With r²SCAN, we obtain for the (001) surface of Ba2ZnO3 (space group C2/c) (ending in O over Ba) a filled surface-state position with respect to the VB maximum of 0.22 eV, an energy of the lowest unoccupied surface state below the CBM of 0.33 eV and an average surface stress (f<sub>xx</sub> + f<sub>yy</sub>)/2 (positive in tension) of 0.9 N/m.

With r²SCAN, we obtain for TiNiP (1 0 0) (space group Pnma) (terminated by Ti over Ni) a displacement of surface titanium atoms away from the middle of the slab of -0.31 Å.

With r²SCAN+rVV10, we obtain for a chemically disordered alloy of (Bi<sub>x</sub>Ru<sub>1−x</sub>)<sub>2</sub>Te<sub>3</sub> (x = 0.875) (space group R-3m) a mixing enthalpy ΔH<sub>mix</sub> of 24.0 meV atom⁻¹, a mixing enthalpy interaction parameter of 0.548 eV per shared site, a spin magnetisation per atom of 0.02 μ_B/atom, a D<sub>calc</sub> of 7.70 g/cm³ and an excess volume relative to Vegard's law of 0.2 %.

Calculations on the (110) surface of Sc2SbTe (space group P4/mmm) (ending in Sc2SbTe over Sc2SbTe) with r²SCAN+rVV10 yield an average surface stress (f<sub>xx</sub> + f<sub>yy</sub>)/2 (positive in tension) of 1.7 N/m.

With PBE0, we obtain for the lutetium-vacancy pair (Lu<sub>Hf</sub>–Va<sub>O</sub>) in monoclinic hafnium(IV) oxide (remark: at or just beyond a band edge in HSE06) a (3-/2-) triple acceptor level above the valence band of 6.19 eV and a (3-/2-) triple acceptor level below the conduction band of 0.26 eV.

With r²SCAN+rVV10 with HSE06 band edges, we obtain for F on Se's site in BaSe3 (space group P-421m) (site 4e at 0.19 0.69 0.48, in the growth that favours it most) a formation energy for E<sub>F</sub> in the middle of the band gap of 1.33 eV.

Calculations on wurtzite-derived Mg<sub>2</sub>PN<sub>3</sub> (1 0 0) (terminated by Mg over N) with r²SCAN yield a computed surface gap of 2.70 eV.

With r²SCAN+rVV10 with HSE06 band edges, we obtain for a vacant strontium site in ordered SrSe<sub>0.25</sub>S<sub>0.75</sub> (space group C2/m) (4i site at (0.37, 0, 0.13)) a ZPL (e⁻ capture at q = -1) of 2.18 eV, a structural relaxation energy after a defect of charge -1 captures an electron of 0.48 eV, a mean phonon energy of the q → q − 1 electron-capture transition with q = -1 of 22 meV, a S (Huang–Rhys, lower bound) for e⁻ capture at q = -1 of 22.0, a classical energy barrier to non-radiative electron capture by the defect in charge state -1 of 1.51 eV and an emission peak energy for radiative electron capture in charge state -1 of 1.70 eV.

Calculations on BaScO<sub>3</sub> (1 0 0) (space group Pm-3m) (terminated by ScO<sub>2</sub> over BaO and, on the other side, terminated by BaO over ScO<sub>2</sub>) with r²SCAN yield an averaged surface energy E<sub>surf</sub> of 0.92 J m⁻² and a half the trace of the mean surface stress tensor (tensile positive) of 1.4 N/m.

With HSE06, we obtain for the selenium-titanium pair (Se<sub>S</sub>–Ti<sub>Mo</sub>) in molybdenite (moly disulfide) (space group P6<sub>3</sub>/mmc) a complex binding energy for Se<sub>S</sub><sup>0</sup> + Ti<sub>Mo</sub><sup>0</sup> → (Se<sub>S</sub>-Ti<sub>Mo</sub>)<sup>0</sup> (positive = bound) of -0.05 eV, a complex binding energy for Se<sub>S</sub><sup>0</sup> + Ti<sub>Mo</sub><sup>1-</sup> → (Se<sub>S</sub>-Ti<sub>Mo</sub>)<sup>1-</sup> (positive = bound) of -0.04 eV and a complex binding energy for Se<sub>S</sub><sup>0</sup> + Ti<sub>Mo</sub><sup>2-</sup> → (Se<sub>S</sub>-Ti<sub>Mo</sub>)<sup>2-</sup> (positive = bound) of -0.02 eV.

With r²SCAN, we obtain for Zn<sub>4</sub>V<sub>2</sub>O<sub>9</sub> (space group P2<sub>1</sub>) a d<sub>NN</sub>(V–O) of 1.66 Å and a d<sub>NN</sub>(Zn–O) of 1.90 Å.

With HSE06, we obtain for the yttrium-hydrogen pair (Y<sub>Al</sub>–H<sub>i</sub>) in wurtzite aluminium nitride a metastable (0/1+) donor level above the valence band of 4.68 eV, a metastable (0/1+) donor level below the conduction band of 0.92 eV, a metastable (1-/0) acceptor level above the valence band of 2.12 eV and a metastable (1-/0) acceptor level below the conduction band of 3.48 eV.

Calculations on Mg on Ga's site in wurtzite GaN (space group P63mc) with HSE06 (remark: shallow levels aren't counted) yield a maximum stable charge of 0 e and a minimum stable defect charge q of -1 e.

Calculations on Li on Zn's site in BaLa2ZnO5 (space group I4/mcm) with r²SCAN with HSE06 band edges yield an unpaired-electron count n<sub>unp</sub> at a net charge of +1 of 0.00, an unpaired-electron count n<sub>unp</sub> at a net charge of 0 of 1 and an unpaired-electron count n<sub>unp</sub> at a net charge of -1 of 0.00.

With DD-RSH-CAM, we obtain for a lithium dopant on a magnesium site in T2-MgAl<sub>2</sub>C<sub>2</sub> a (1-/0) acceptor level above the valence band of 0.02 eV and a (1-/0) acceptor level below the conduction band of 2.61 eV.

Calculations on LaYAg<sub>2</sub>Sn<sub>2</sub> (10-10) (space group P3m1) (terminated by AgSn over LaY) with r²SCAN yield a WF of 4.32 eV.

Calculations on Ca<sub>2</sub>BN<sub>2</sub>F (1 0 0) (space group Pnma) (terminated by Ca over F) with r²SCAN yield a γ<sub>surf</sub> of 1.12 J m⁻².

Calculations on YAu<sub>2</sub>Ga (0001) (space group P6<sub>3</sub>/mmc) (terminated by a half-occupied layer of Au over Y) with r²SCAN yield a WF of 3.66 eV.

With r²SCAN, we obtain for LaCuMgSe<sub>3</sub> (1 0 0) (space group P2<sub>1</sub>/m) (terminated by Se over Mg, from the bulk band edges) an ionization energy of 5.44 eV.

With r²SCAN, we obtain for Ni<sub>3</sub>P<sub>2</sub> (1 0 0) (space group C2/m) (terminated by a half-occupied layer of Ni over P) a WF of 4.96 eV.

With r²SCAN, we obtain for double perovskite barium indium niobate (1 0 0) (terminated by InNbO<sub>4</sub> over O, from the bulk band edges) an electron affinity (EA) of 2.17 eV.

Calculations on interstitial H in Cu2BeSnSe4 (space group I-4) with r²SCAN with HSE06 band edges yield a (1-/1+) transition level above the valence band of 0.95 eV and a (1-/1+) transition level below the conduction band of 0.24 eV.

Calculations on Ti on Zr's site next to interstitial O in monoclinic ZrO2 (space group P21/c) with HSE06 (remark: the host may rearrange around Ti_Zr–O_i(-3); shallow levels aren't counted) yield a minimum stable defect charge q of -3 e.

Calculations on red copper oxide (1 1 0) (space group Cmcm) (terminated by Cu over O, from the bulk band edges) with HSE06 yield an electron affinity (EA) of 4.69 eV. As measured, Cu2O (cuprite, Pn-3m) has an electron affinity of 3.1 eV (300 K, approximate).